Computed values

## NaGd3As2S2 (space group R-3m)
r²SCAN+rVV10 results
remark: the magnetic order is undecided
maximum local magnetic moment: 7.03 μ_B
magnetization: 0.00 T
energy gain of the FM state over the most stable alternative spin configuration: -3 meV per magnetic atom

## rhenium oxytrichloride (space group P4₂/mnm)
r²SCAN+rVV10 results
maximum local magnetic moment: 0.77 μ_B
magnetization: 0.00 T
energy gain of the FM state over the most stable alternative spin configuration: -15 meV per magnetic atom